First-principles data

CoAuInBi (space group Pmn21); PET-OMat-S (machine-learned potential) (remark: doubtful: it relaxed to a cell whose proportions differ from the given one's by over 8%); heat of formation 0.1 eV per atom
BiSbSTe2 (space group R3m); PET-OMat-S (machine-learned potential) (remark: doubtful: it includes the strain energy of another functional's geometry); heat of formation -0.2 eV per atom
CsRbSnBr6 (space group F-43m); PET-OMAD-S (machine-learned potential); heat of formation -1.4 eV per atom
TiTaRu2 (space group Pmma); PBE; heat of formation -0.5 eV per atom
Cs2PdI2Br4 (space group I4/mmm); LDA; heat of formation -1.3 eV per atom
HfNb2 (space group P-3m1); r²SCAN+rVV10 (remark: doubtful: it includes the strain energy of another functional's geometry); heat of formation 0.1 eV per atom
Ga3PAsSb (space group P3m1); PBEsol; heat of formation -0.2 eV per atom
BaTiTe3 (space group P63/mmc); MACE-MPA-0 (machine-learned potential); heat of formation -1.1 eV per atom
PdNiGaAs (space group Pmn21); PBEsol; heat of formation -0.4 eV per atom
GeC7 (space group P-43m); PBEsol (remark: doubtful: it includes the strain energy of another functional's geometry); heat of formation 0.7 eV per atom
CoBr3 (space group P63/mcm); rev-vdW-DF2; heat of formation -0.6 eV per atom
Sc3GaBAlN6 (space group Cm); MACE-MPA-0 (machine-learned potential); heat of formation -1.2 eV per atom